DFT results

## amorphous InGaZnO4 (cooled at 270 K/ps), O atom (bonded to 1 In and 2 Ga at 1.86 to 2.22 Å), defect-free, quenched sample 4
r2SCAN with semicore states results
remark: such values missed their lab check; a learned potential made the glass
¹⁷O NMR quadrupolar coupling parameter C_Q: 5.25 MHz